- Au-Cu compound Au3Cu [P2_1/m, no. 11]: DFT-HSE06 (remark: doubtful: it includes the strain energy of another functional's geometry) total-energy difference E − E_Pmmn -5.92 meV/atom
- Mo4Te7Se [Cm, no. 8]: r2SCAN+rVV10 (remark: doubtful: two programs disagree under rev-vdW-DF2) hole effective mass mh* harmonically averaged over directions 1.584 m₀
- O (oxygen) [Cmcm, no. 63], started as P-1: RPA@r2SCAN (remark: doubtful: it includes the strain energy of another functional's geometry) total-energy difference E − E_Cmcm -0.12 meV/atom
- Cd-La-Rh compound Cd2LaRh [Cmcm, no. 63]: DFT-r2SCAN first-shell Rh bond distance (max.) 3.154 Å
- C2H2N4O12 [P2_1/c, no. 14], +1.2% biaxial strain in the (010) plane: DFT-r2SCAN (remark: doubtful) hole effective mass mh* harmonically averaged over directions 4.492 m₀
- TlSiP [R3m]: optB88-vdW Voigt–Reuss–Hill shear modulus 30.38 GPa, Young's modulus E in the Hill approximation 76.77 GPa, elastic modulus C11 92.98 GPa, elastic modulus C12 33.74 GPa, elastic modulus C13 27.90 GPa, elastic modulus C33 124.3 GPa
- VNbS2Se2 [P-3m1, no. 164]: DFT (LDA) (remark: doubtful) bulk modulus 56 GPa
- rubidium lithium tin fluoride (RbLiSnF6) [P312, no. 149]: DFT-r2SCAN calculated band gap Eg 6.49 eV